Computed values

Q: What does LAK on r²SCAN geometries give for an O atom (bonded to 2 In, 1 Ga and 1 Zn; 3.63 Å from the defect) at an O vacancy (charge 0; the missing O was bonded to 3 In and 1 Ga; nearest metals Ga at 1.8 Å, In at 2.0 Å, In at 2.3 Å, In at 2.6 Å and Ga at 3.6 Å) in a-InGaZnO₄ (remark: such values missed their lab check; a learned potential made the glass; it may ionize in a larger cell)?
A: The C_Q (e²qQ/h) of ¹⁷O is 3.87 MHz.